DFT results

Rb₂Li₂ZrTe₄ (C2, #5) by r2SCAN → unit-cell parameter a 6.675 Å, b-axis length 14.78 Å, cell length c 6.658 Å
(112̄0)-oriented cadmium metastannate surface (R3c, #161), 5.5 Å film by HSE06 → computed bandgap energy 2.38 eV; vs experiment: bulk CdSnO3 (perovskite): band gap 3.0 eV
MgCu₂SiSe₄ (Pmn2₁, #31) by GAM → computed max. energy gap near E_F 0.939 eV, computed gap between the highest occupied and lowest unoccupied levels 0.939 eV
Be2Sn2P3As (C2), In substituting for Sn, 1 in 8 by LAK (remark: doubtful: it includes the strain energy of another functional's geometry) → ΔE_sub 0.28 eV
In₅AlP₅Sb (P3m1, #156), Ge_P (site 2 of 5), 1 in 15 by r2SCAN → ΔE_sub 1.35 eV
Cd3ZnS2Se2 (Amm2), (010) surface, 5.3 Å film by HSE06 → E_vac − E_VBM 5.41 eV
Mg7In (C2/m), neutral In vacancy, 32-atom cell, In-rich by r2SCAN → defect formation enthalpy ΔH_f 1.50 eV
4H-SnS2 (P63mc), Rh substituting for Sn, 1 in 8 by rVV10 → ΔE_sub 0.15 eV
(101)-oriented FeCo₄ surface (I4/m, #87), 7.6 Å film by r2SCAN → work function Φ 4.30 eV
(100)-oriented EuFeO₃ surface (Pnma, #62), 5.3 Å film by PBEsol (remark: not the ground state) → work function Φ 4.65 eV
titanium disulfide (R3m, #160), free-standing 2D crystal, 5 layers by rev-vdW-DF2 → density of electronic states g(E) within roughly 0.2 eV on either side of the Fermi level 0.543 states/eV per atom
(001)-oriented HfNb₂Mo₈ surface (C2/m, #12), 6.9 Å film by HSE06 → work function Φ 3.65 eV
(101)-oriented GdFe₂B₂ surface (I4/mmm, #139), 6.7 Å film by r2SCAN → work function Φ 4.61 eV
Ca₃SiO (Imma, #74), Cd_Ca (11-fold site), 1 in 18 by r2SCAN → unit-cell parameter a 6.596 Å, b-axis length 9.419 Å, cell length c 6.660 Å, mean dopant-site bond length (CN = 2) 2.538 Å, relative variation of the volume per atom -0.276 %
Mn5Si3-type Zr₅Si₃, In_Si, 1 in 12 by r2SCAN → unit-cell parameter a 8.034 Å, cell length c 5.602 Å, mean dopant-site bond length (CN = 11) 3.005 Å, relative variation of the volume per atom 1.622 %
indium phosphate (I4₁/amd, #141), V_O⁰, 36-atom cell, from the pure elements by r2SCAN+D3(BJ)-ATM (remark: doubtful: it includes the strain energy of another functional's geometry) → defect formation enthalpy ΔH_f 4.82 eV
(001)-oriented K₂IrO₄ surface (C2/m, #12), 11.6 Å film by LDA (remark: doubtful: the smearing may have much effect on the result) → magnetic moment per atom 0.12 Bohr magnetons per atom
PdPtGe (P63mc), As substituting for Ge, 1 in 12 by HSE06 (remark: doubtful: it includes the strain energy of another functional's geometry) → ΔE_sub 0.46 eV
Ta₄CoSi (P4/mcc, #124), V_Ta⁰, 24-atom cell by r2SCAN-L → density of electronic states g(E) within roughly 0.4 eV on either side of the Fermi level 0.780 states/eV per atom
(100)-oriented perovskite bismuth indate surface (Pna2₁, #33), 8.9 Å film by PBEsol → electron affinity (EA) 3.81 eV
Ru₄FeIr₄ (I4/mmm, #139) by r2SCAN (remark: doubtful; without LO-TO splitting) → top zone-centre optical mode 225 1/cm
CaAg₂AlS₄ (I4̄2m, #121), V_Ag⁰, 32-atom cell by PBEsol → density of electronic states g(E) within roughly 0.4 eV on either side of the Fermi level 0.261 states/eV per atom
(100)-oriented ordered Hg₀.₆Zn₀.₄Te surface (Imm2, #44), 8.9 Å film by HSE06 → ⟨d_NN⟩ 2.675 Å, geometric slab thickness excluding atomic radii 7.295 Å, minimum interatomic distance 2.600 Å
Nb2GaC MAX phase (P63/mmc), Li substituting for Ga, 1 in 8 by LDA → density of electronic states g(E) within roughly 0.4 eV on either side of the Fermi level 0.422 states/eV per atom
LiBeAs (P6₃mc, #186), V_As⁰, 72-atom cell by r2SCAN → average displacement of first-nearest-neighbor atoms away from the defect site -0.080 Å, largest atomic shift in the host crystal 0.536 Å
Ca₂ZrPd₉ (P4/mmm, #123), Zrᵢ⁰, 24-atom cell by optB88-vdW (remark: doubtful: the cell, or its vacuum, may be too small for this result) → density of electronic states g(E) within roughly 0.4 eV on either side of the Fermi level 0.432 states/eV per atom
(010)-oriented In₂CrTeO₈ surface (Cmmm, #65), 6.9 Å film by PBEsol → density of electronic states g(E) within roughly 0.2 eV on either side of the Fermi level 0.287 states/eV per atom, near-E_F spin polarization 91.29 %, largest atomic spin magnetic moment 1.666 μ_B
TiRh2Si (I4/mmm), (100) surface, 5.9 Å film by HSE12s+SOC (remark: doubtful) → work function Φ 4.20 eV
C15 TiCo2 (Fd-3m), In substituting for Ti, 1 in 8 by r2SCAN → density of electronic states g(E) within roughly 0.4 eV on either side of the Fermi level 1.344 states/eV per atom
V4Pd5, (001) film, about 7 Å thick by PBEsol → unit-cell parameter a 8.197 Å, ⟨d_NN⟩ 2.509 Å, out-of-plane distance between the outermost atoms 5.658 Å
ScTeSe (Cmcm, #63) by r2SCAN+rVV10 → computed bandgap energy 0.00 eV
β′-molybdenum(VI) oxide (P2₁/c, #14), Ru_Mo (site 2 of 2), 1 in 8 by HISS → computed max. energy gap near E_F 2.399 eV, computed gap between the highest occupied and lowest unoccupied levels 2.399 eV, total spin moment m_s of the cell 2 μ_B, largest atomic spin magnetic moment 1.063 μ_B; vs experiment: undoped MoO3 (α, orthorhombic, Pnma): optical gap 3.1 eV (powder, 298 K, approximate, UV-Vis diffuse reflectance)